r2SCAN predicts that TiGeO4 (space group P21/c) has a F_vib(50 K) of 76 meV/atom, a F_vib(100 K) of 76 meV/atom, a F_vib(200 K) of 70 meV/atom, a F_vib(298 K) of 57 meV/atom, a F_vib(600 K) of -16 meV/atom and a F_vib(1000 K) of -166 meV/atom.
r2SCAN gives Sc5Te3 (space group #193) a F_vib(50 K) of 28 meV/atom, a F_vib(100 K) of 25 meV/atom, a F_vib(200 K) of 5 meV/atom, a F_vib(298 K) of -26 meV/atom, a F_vib(600 K) of -165 meV/atom and a F_vib(1000 K) of -408 meV/atom.
r2SCAN predicts that RuBa2OF6 (space group #9) has a F_vib(50 K) of 46 meV/atom, a F_vib(100 K) of 43 meV/atom, a F_vib(200 K) of 28 meV/atom, a F_vib(298 K) of 4 meV/atom, a F_vib(600 K) of -111 meV/atom and a F_vib(1000 K) of -321 meV/atom.
r²SCAN+U gives Ce(HCO2)3 (space group #160) a F_vib(50 K) of 152 meV/atom, a F_vib(100 K) of 151 meV/atom, a F_vib(200 K) of 142 meV/atom, a F_vib(298 K) of 128 meV/atom, a F_vib(600 K) of 58 meV/atom and a F_vib(1000 K) of -78 meV/atom.